r2SCAN meta-GGA run on Co2 Cr1 Fe1 in P4/mmm, neutral V_Cr center, 32-atom supercell (remark: doubtful: the run may have ended in a false, metastable or unconverged electronic or spin state) finished: average outward displacement of the defect's nearest neighbors = -0.098 Å, maximum host-atom displacement Δr_max = 0.250 Å
HSE06 hybrid DFT run on Mo3 Ni1 Ru2 in P-6m2, neutral V_Mo center (next to 6 Mo, 3 Ni and 3 Ru), 54-atom simulation cell, with respect to the elemental phases (remark: doubtful: it includes the strain energy of another functional's geometry) finished: ΔEf = 2.4 eV
r²SCAN+D3(BJ)-ATM run on ordered In0.625Al0.375As in R3m, Sn_Al center (site 1 of 3), on 1 of 9 sublattice sites finished: computed largest spacing between adjacent energy levels near the Fermi level = 0.446 eV, computed E_LUMO − E_HOMO = 0.000 eV
MACE-MPA-0 (machine-learned potential) run on Ir1 Sr2 Zn1 in R3m finished: second-order elastic constant C44 = 6.29 GPa, isotropic Poisson ratio (VRH) = 0.290
r2SCAN meta-GGA run on Ta3 W1 in R-3m, neutral Ta_W center, W-rich case, periodic cell with 32 atoms finished: ΔEf = 0.1 eV
BEEF-vdW run on La4BiAs2Te in P2/m, neutral As vacancy (site 1 of 2), 32-atom cell finished: electronic DOS in a window of about ±0.4 eV centered on the Fermi energy = 0.507 states/eV per atom
r²SCAN+rVV10 run on Fe7 Ir1 in I4/mmm finished: computed energy band gap = 0.0 eV
r2SCAN meta-GGA run on Al1 O4 W1 in Cmmm, (010) surface plane, film 6.6 angstroms in thickness finished: electronic DOS in a window of about ±0.2 eV centered on the Fermi energy = 0.406 states/eV per atom
r²SCAN+D3(BJ)-ATM run on Au1 In1 Sc1 in P6_3/mmc, (10-10) surface plane, film 4.1 angstroms in thickness finished: work function φ = 3.2 eV
r2SCAN meta-GGA run on ZrRhAs in F-43m finished: longitudinal sound velocity vl (polycrystalline) = 5.542 km/s, polycrystalline transverse sound velocity = 2.821 km/s, Debye temperature from elastic constants = 354.6 K
PBEsol+D3(BJ) run on Al2 Ga5 N5 P2 in P1, neutral Ga_Al center (3-fold site), 28-atom simulation cell, with respect to the elemental phases (remark: doubtful: it includes the strain energy of another functional's geometry) finished: ΔEf = 1.4 eV
LDA (VWN) run on ordered BaSn0.5Si0.5S3 in C2 finished: computed energy band gap = 1.9 eV
DFT (PBEsol) run on LaMoO4F (lanthanum fluoride molybdate) in C2/m finished: computed largest spacing between adjacent energy levels near the Fermi level = 3.760 eV, computed E_LUMO − E_HOMO = 3.760 eV
GW (G0W0 from r²SCAN) run on Br6 Rb2 Zr1 in Fm-3m, (111) surface plane, film 12.3 angstroms in thickness finished: computed smallest direct gap = 5.781 eV
PBEsol+D3 run on ordered CuIn0.5Ga0.5SeTe in C2, (100) surface plane, film 14.7 angstroms in thickness finished: conduction band minimum below the vacuum level = 3.8 eV
DFT-LDA run on Mn1 Rh6 Ti5 in P2/m, neutral V_Rh center (12-fold site), 24-atom supercell finished: electronic DOS in a window of about ±0.4 eV centered on the Fermi energy = 0.984 states/eV per atom, spin polarisation of the electronic states near the Fermi level = -10.06 %, total spin moment per cell = 7.489 μB, largest on-site spin moment = 3.472 μB
r2SCAN meta-GGA run on Hf5 In1 N4 in C2/m finished: average distance from Hf to its 3 nearest neighbors = 2.262 Å
r2SCAN meta-GGA run on Ti2ZnN MAX phase, S_N center, on 1 of 8 sublattice sites finished: lattice parameter a = 3.041 Å, lattice constant c = 13.38 Å, avg. dopant–NN distance (6 neighbors) = 2.251 Å, ΔV_atom/V_atom = 3.057 %
PBEsol+D3(BJ) run on wadsleyite-type zinc orthosilicate (remark: doubtful: it includes the strain energy of another functional's geometry) finished: ΔHf = -2.1 eV/atom [observed: Zn2SiO4 (willemite, R-3): formation enthalpy = -1636.5 kJ/mol (298 K)]
MS-PBEl run on SnAsSe3 in P63mc finished: electronic DOS in a window of about ±0.2 eV centered on the Fermi energy = 0.511 states/eV per atom
HSE06 hybrid DFT run on Au12 Ge1 in Im-3, Ga_Au center, on 1 of 24 sublattice sites (remark: doubtful) finished: substitution energy = -0.8 eV
DFT-LDA run on ordered Ge0.75Si0.25 in C2, Ga_Si center (next to 3 Ge and 1 Si), on 1 of 6 sublattice sites (remark: doubtful: it includes the strain energy of another functional's geometry) finished: substitution energy = 0.4 eV
rVV10 run on AgC4N3 (silver(I) tricyanomethanide) in Ima2, In_Ag center, on 1 of 4 sublattice sites finished: lattice parameter a = 7.906 Å, lattice parameter b = 10.22 Å, lattice constant c = 6.475 Å, avg. dopant–NN distance (3 neighbors) = 2.755 Å, ΔV_atom/V_atom = 6.412 %
BEEF-vdW run on Mo1 Ti4 in P2_1/m, (010) surface plane, film 4.4 angstroms in thickness finished: electronic DOS in a window of about ±0.2 eV centered on the Fermi energy = 1.354 states/eV per atom
DFT (PBEsol) run on Cu1 Pd9 Pt2 in P4/mmm, neutral Cu_Pt center, 48-atom supercell finished: electronic DOS in a window of about ±0.4 eV centered on the Fermi energy = 1.480 states/eV per atom
MACE-MPA-0 (machine-learned potential) run on Br2 K2 O1 Rb2 in I4/mmm finished: G_VRH = 7.56 GPa, E_VRH = 19.34 GPa, second-order elastic constant C11 = 25.76 GPa, second-order elastic constant C12 = 7.51 GPa, second-order elastic constant C13 = 8.43 GPa, second-order elastic constant C33 = 31.95 GPa
MS1 run on Ba2AgIn3Sn4 in C222, Al substituting for Sn (site 1 of 3), 1 in 12 finished: electronic DOS in a window of about ±0.4 eV centered on the Fermi energy = 0.330 states/eV per atom
DFT (PBEsol) run on CdZn3Te4 in Cm, (010) surface, 6.5 Å film finished: E_surf = 0.3 J/m²
optB88-vdW run on Ag1 Ga2 Pt2 in P4/mbm, (100) surface plane, film 3.7 angstroms in thickness finished: computed energy band gap = 0.0 eV
vdW-DF2 run on Al5 Pd1 Y3 in P31m, neutral Y_Al center (9-fold site), 27-atom simulation cell, with respect to the elemental phases (remark: doubtful: it includes the strain energy of another functional's geometry) finished: ΔEf = 3.4 eV
r2SCAN meta-GGA run on Ag1 Cu2 P1 S4 in Pmn2_1, Pb_Ag center, on 1 of 4 sublattice sites finished: computed largest spacing between adjacent energy levels near the Fermi level = 0.824 eV, computed E_LUMO − E_HOMO = 0.000 eV
r2SCAN meta-GGA run on ordered Cs2S0.5Se0.5 in R-3m, P_S center, on 1 of 4 sublattice sites finished: lattice parameter a = 5.918 Å, lattice constant c = 28.70 Å, avg. dopant–NN distance (8 neighbors) = 3.648 Å, ΔV_atom/V_atom = 1.375 %